Computed values

[PBEsol] monoclinic AlGa3In4N8 [No. 8], neutral gallium monovacancy (site 3 of 3), 32-site supercell: mean outward relaxation of the nearest neighbours around the defect = 0.263 angstrom, displacement d_max of the most displaced host atom = 0.337 angstrom
[PBEsol] HfTiO4 [P21], neutral Ti-on-Hf antisite, 24-atom cell: mean outward relaxation of the nearest neighbours around the defect = -0.061 angstrom, displacement d_max of the most displaced host atom = 0.136 angstrom
[PBE] Heusler AlRu2Nb, neutral niobium-on-aluminum antisite defect, 32-site supercell: mean outward relaxation of the nearest neighbours around the defect = 0.006 angstrom, displacement d_max of the most displaced host atom = 0.038 angstrom
[r2SCAN] rhombohedral SnZrGeSi3N8 [No. 160], neutral nitrogen monovacancy (next to 3 Si and 1 Sn), 28-site supercell: mean outward relaxation of the nearest neighbours around the defect = 0.061 angstrom, displacement d_max of the most displaced host atom = 0.205 angstrom
[PBEsol] zincochromite (Cr2ZnO4), neutral oxygen monovacancy, 28-site supercell (remark: not the ground state): mean outward relaxation of the nearest neighbours around the defect = -0.119 angstrom, displacement d_max of the most displaced host atom = 0.388 angstrom
[PBEsol] HfTiSi4 [Amm2], neutral Ti vacancy, 30-atom cell: mean outward relaxation of the nearest neighbours around the defect = -0.092 angstrom, displacement d_max of the most displaced host atom = 0.158 angstrom
[rev-vdW-DF2] hexagonal MoWSe2Te2 [No. 187], neutral tellurium-on-tungsten antisite defect, 24-site supercell: mean outward relaxation of the nearest neighbours around the defect = 0.150 angstrom, displacement d_max of the most displaced host atom = 0.191 angstrom
[PBE] hexagonal ordered NiAs0.5Sb0.5 [No. 187], neutral arsenic-on-nickel antisite defect, 32-site supercell: mean outward relaxation of the nearest neighbours around the defect = 0.123 angstrom, displacement d_max of the most displaced host atom = 0.194 angstrom
[r2SCAN] tetragonal ordered Si0.5Ge0.5C [No. 115], neutral carbon monovacancy (next to 4 Si), 32-site supercell: mean outward relaxation of the nearest neighbours around the defect = -0.011 angstrom, displacement d_max of the most displaced host atom = 0.067 angstrom
[PBEsol] triclinic ordered Si2.25Ge0.75N4 [No. 1], neutral silicon monovacancy (site 7 of 9), 28-site supercell: mean outward relaxation of the nearest neighbours around the defect = 0.125 angstrom, displacement d_max of the most displaced host atom = 0.292 angstrom
[LDA] GeSi4C [Imm2], neutral C vacancy, 30-atom cell: mean outward relaxation of the nearest neighbours around the defect = 0.000 angstrom, displacement d_max of the most displaced host atom = 0.322 angstrom
[r2SCAN] monoclinic Ta2YLaO8 [No. 5], neutral tantalum monovacancy (site 1 of 2), 24-site supercell: mean outward relaxation of the nearest neighbours around the defect = -0.504 angstrom, displacement d_max of the most displaced host atom = 1.839 angstrom
[PBEsol] Mg2ZnO3 [P-3m1], neutral Zn-on-Mg antisite, 24-atom cell: mean outward relaxation of the nearest neighbours around the defect = 0.021 angstrom, displacement d_max of the most displaced host atom = 0.026 angstrom
[PBEsol] cubic ordered InSb0.75As0.25 [No. 215], neutral arsenic monovacancy, 32-site supercell: mean outward relaxation of the nearest neighbours around the defect = -0.335 angstrom, displacement d_max of the most displaced host atom = 0.335 angstrom
[PBEsol] ilmenite NiTiO3 [R-3], neutral O vacancy, 40-atom cell (remark: not the ground state): mean outward relaxation of the nearest neighbours around the defect = 0.060 angstrom, displacement d_max of the most displaced host atom = 0.324 angstrom
[PBE] triclinic Ga9In2YN12 [No. 1], neutral nitrogen monovacancy (site 12 of 12), 24-site supercell: mean outward relaxation of the nearest neighbours around the defect = -0.053 angstrom, displacement d_max of the most displaced host atom = 0.217 angstrom
[PBE+D3(BJ)] orthorhombic MoWS2Te2 [No. 31], neutral sulfur monovacancy (site 2 of 2), 24-site supercell: mean outward relaxation of the nearest neighbours around the defect = 0.077 angstrom, displacement d_max of the most displaced host atom = 0.120 angstrom
[PBE+D3(BJ)] 2H-WSe2, neutral tungsten monovacancy, 24-site supercell: mean outward relaxation of the nearest neighbours around the defect = -0.038 angstrom, displacement d_max of the most displaced host atom = 0.050 angstrom
[PBEsol] rhombohedral ordered Sc0.6In0.4N [No. 166], neutral scandium-on-indium antisite defect, 30-site supercell: mean outward relaxation of the nearest neighbours around the defect = -0.050 angstrom, displacement d_max of the most displaced host atom = 0.054 angstrom
[PBE] trigonal NbTaCN [No. 156], neutral carbon-on-nitrogen antisite defect, 36-site supercell: mean outward relaxation of the nearest neighbours around the defect = -0.003 angstrom, displacement d_max of the most displaced host atom = 0.013 angstrom
[PBEsol] anatase-type ZrO2, neutral zirconium monovacancy, 30-site supercell: mean outward relaxation of the nearest neighbours around the defect = 0.208 angstrom, displacement d_max of the most displaced host atom = 0.362 angstrom
[r2SCAN] tetragonal Ge2SiN4 [No. 122], neutral silicon monovacancy, 28-site supercell: mean outward relaxation of the nearest neighbours around the defect = 0.089 angstrom, displacement d_max of the most displaced host atom = 0.134 angstrom
[PBE+D3(BJ)] Al2Se2ClBr [Pmm2], neutral Al vacancy (next to 2 Cl and 4 Se), under -1.2% of biaxial strain in the (001) plane (on the ordered crystal's own axes), 24-atom cell: mean outward relaxation of the nearest neighbours around the defect = -0.024 angstrom, displacement d_max of the most displaced host atom = 0.716 angstrom
[PBEsol] trigonal Al5Ga3As4Sb4 [No. 156], neutral gallium monovacancy (site 3 of 3), 48-site supercell: mean outward relaxation of the nearest neighbours around the defect = -0.259 angstrom, displacement d_max of the most displaced host atom = 0.859 angstrom